Calculated properties

La3SnSi in Cmmm was studied in r²SCAN, where its atomic volume equals 31.2 A^3/atom.